Simulation summary

## free-standing (001) slab of polar orthorhombic (Pca21) Hf0.5Zr0.5O2 with 6 cation layers, after uptake of 1 HF on each of the two surfaces of a 26 Å² cell, polar axis [001], Hf and Zr occupying alternate planes, face polarity assigned from the original cut
PBEsol on r2SCAN+rVV10 geometries results
remark: not checked against measurements; the film left that phase as it relaxed, and what it became depends on the search; sensitive to the arrangement of H
E_vac(P+ face) − E_vac(P− face): -0.34 eV